Computed values

C6H16F6N2OTi [P-1, no. 2] by r²SCAN+rVV10 -> average QTAIM atomic volume of N 8.7 Å3, average QTAIM atomic volume of H 4.5 Å3, average QTAIM atomic volume of Ti 6.4 Å3, average QTAIM atomic volume of C 7.8 Å3, average QTAIM atomic volume of O 18.9 Å3, average QTAIM atomic volume of F 15.3 Å3
LiCeCu2P2 [P-3m1] by DFT (r2SCAN) -> average QTAIM atomic volume of Li 3.1 Å3, average QTAIM atomic volume of Ce 20.0 Å3, average QTAIM atomic volume of Cu 13.9 Å3, average QTAIM atomic volume of P 22.0 Å3
Li4Sc3NpTe8 [R-3m] by r²SCAN+rVV10 -> size of the spin moment per neptunium atom with spin-orbit interaction included 3.60 μ_B, net spin magnetisation including spin-orbit coupling 3.88 μB per formula unit
Tl2CrSnBr6 [P-1] by r²SCAN+U+rVV10 -> V/N 31.8 Å3/atom
PdCm4O7 [P-1] by DFT (r2SCAN) -> minimum Pd–O interatomic distance 2.03 Å, shortest Cm–O bond length 2.28 Å
TaPt8Al2 [C2/m] by DFT (r2SCAN) -> Fermi-level DOS projected onto Ta 5d orbitals (per eV per Ta atom) 0.54, Fermi-level DOS projected onto Pt 5d orbitals (per eV per Pt atom) 0.55, Fermi-level DOS projected onto Al 3p orbitals (per eV per Al atom) 0.23
Ti5VAu2 [P-4m2] by DFT (r2SCAN) -> Fermi-level DOS projected onto Ti 3d orbitals (per eV per Ti atom) 0.72, Fermi-level DOS projected onto V 3d orbitals (per eV per V atom) 0.73, Fermi-level DOS projected onto Au 5d orbitals (per eV per Au atom) 0.082
CuP4Se4I [Cmce, no. 64] by r²SCAN+rVV10 -> c-axis hole effective mass 0.59 m_0, a-axis hole effective mass 1.2 m_0, m*_h,b 3.1 m_0